## monoclinic hafnium oxide (P2_1/c, No. 14), O monovacancy, on the O site with 3 Hf neighbours at a mean 2.08 Å, net spin 1 μB at charge +1 and 0 μB at charge 0, in a metastable form at charge 0
HISS results
remark: such barriers missed their lab check, and real ones can be far lower
classical e⁻ capture barrier (CCD curve crossing, q_initial = +1): 0.16 eV
Marcus electron-capture barrier, q = +1: 0.11 eV

## ionization equilibrium C6H8O7 ⇌ H⁺ + C6H7O7⁻ (aqueous), ligand, in any protonation state: citrate
ωB97M-V/SMD//B3LYP-D4 with 12 explicit outer waters plus a DLPNO-CCSD(T) correction found without them results
remark: the method's mean absolute error on like measurements is 1.0 log units
acid dissociation exponent at 25 °C: 3.4